First-principles data

When a crystal of GaSb grown at anion share 0.8 and a temperature of 700 °C, with zinc doping of 10^20.53 per cm³ is calculated with VASP (PBEsol with hybrid band edges), the log₁₀ of the hole density in cm⁻³ is 20.51 and the acceptor level above the valence band maximum is 0.0107 eV.

We ran VASP (PBEsol) on a crystal of GaP grown at anion share 0.6 and a temperature of 1000 °C, with zinc doping of 10^16.9 per cm³ and found that its log₁₀ of the hole density in cm⁻³ is 16.88, its log10 of the compensating charge density in cm⁻³ is 14.11, its log10 of the solubility limit in cm⁻³ is 20.48 and its dopant supersaturation is -1.42 eV.

We ran our DFT code (r2SCAN) on 4H-SiC:Al ([Al] = 10^20.15 cm⁻³, growth temperature 2200 °C, anion share 1) and found that its log₁₀ of the hole density in cm⁻³ is 19.66, its acceptor level above the valence band maximum is 0.160 eV and its dopant supersaturation is -0.535 eV.

When SnSe, doped with 10^19.9 cm⁻³ Na, grown at 295 °C with anion share 1 is calculated with VASP (PBEsol with hybrid band edges), the log₁₀ of the hole density in cm⁻³ is 19.90, the acceptor level above the valence band maximum is 0.00163 eV, the log10 of the compensating charge density in cm⁻³ is 15.53, the log10 of the solubility limit in cm⁻³ is 19.40 and the dopant supersaturation is 0.137 eV.

We ran our DFT code (r2SCAN) on GaAs:Be (6% GaSb, [Be] = 10^19.28 cm⁻³, growth temperature 550 °C, anion share 0.7) and found that its log₁₀ of the hole density in cm⁻³ is 19.28, its log10 of the compensating charge density in cm⁻³ is 12.45 and its dopant supersaturation is -0.369 eV.

When a crystal of CdTe grown at anion share 0.2 and a temperature of 1000 °C, with phosphorus doping of 10^17.75 per cm³ is calculated with VASP (PBEsol), the log₁₀ of the hole density in cm⁻³ is 17.69, the log10 of the compensating charge density in cm⁻³ is 16.45, the log10 of the solubility limit in cm⁻³ is 19.74 and the dopant supersaturation is -0.713 eV.

When a crystal of GaAs grown at anion share 1 and a temperature of 750 °C, with zinc doping of 10^17.9 per cm³ is calculated with VASP (PBEsol with hybrid band edges), the log₁₀ of the hole density in cm⁻³ is 17.77, the acceptor level above the valence band maximum is 0.0223 eV and the dopant supersaturation is -0.799 eV.

When a crystal of GaSe grown at anion share 1 and a temperature of 900 °C, with copper doping of 10^16.55 per cm³ is calculated with our DFT code (r2SCAN), the log₁₀ of the hole density in cm⁻³ is 14.77, the log10 of the compensating charge density in cm⁻³ is 14.02, the log10 of the solubility limit in cm⁻³ is 18.12 and the dopant supersaturation is -0.464 eV.

We ran VASP (PBEsol with hybrid band edges) on zinc-doped AlSb with a dopant concentration of 10^20.62 cm⁻³, annealed at 400 °C after growth at 700 °C, an anion share of 0.66 and a hydrogen partial pressure of 10^−1 bar and found that its log₁₀ of the hole density in cm⁻³ is 19.82, its log10 of the compensating charge density in cm⁻³ is 20.08 and its dopant supersaturation is 0.181 eV.

We ran our DFT code (r2SCAN) on zinc-doped GaP with a dopant concentration of 10^17 cm⁻³, annealed at 475 °C after growth at 500 °C, an anion share of 0.5 and a hydrogen partial pressure of 10^−1 bar and found that its log₁₀ of the hole density in cm⁻³ is 16.98 and its dopant supersaturation is -0.694 eV.

When lithium-doped CuBr with a dopant concentration of 10^19.4 cm⁻³, annealed at 200 °C after growth at 200 °C, an anion share of 1 and a hydrogen partial pressure of 10^−3 bar is calculated with VASP (PBEsol with hybrid band edges) (remark: hydrogen from H2 or its compound with the anion, whichever gives it the lower chemical potential), the log₁₀ of the hole density in cm⁻³ is 15.55, the log10 of the compensating charge density in cm⁻³ is 19.28 and the dopant supersaturation is -0.241 eV.

We ran our DFT code (r2SCAN) on a crystal of ZnTe grown at anion share 0.3 and a temperature of 1000 °C, with arsenic doping of 10^19.9 per cm³ and found that its log₁₀ of the hole density in cm⁻³ is 19.90, its log10 of the solubility limit in cm⁻³ is 20.42 and its dopant supersaturation is -0.303 eV.